Calculated properties

TPSS gives Na2ZrAs2 [P-3m1] an electronic DOS in a window of about ±0.2 eV centered on the Fermi energy of 0.119 states/eV per atom.
DFT (r2SCAN) gives TaRe3 [P4/nmm] an electronic DOS in a window of about ±0.2 eV centered on the Fermi energy of 0.690 states/eV per atom.
vdW-DF2 predicts that Sn2Si3 [Cm] (in the Ge2Si3 lattice) has an electronic DOS in a window of about ±0.2 eV centered on the Fermi energy of 0.068 states/eV per atom.
DFT (PBEsol) predicts that MAX-phase Zr2InN ((11-20)-plane biaxial strain: +2%) has an electronic DOS in a window of about ±0.2 eV centered on the Fermi energy of 0.418 states/eV per atom, a strain energy Es of 11.54 meV atom⁻¹ and a half-trace of the in-plane stress tensor (compression negative) of 5.339 GPa.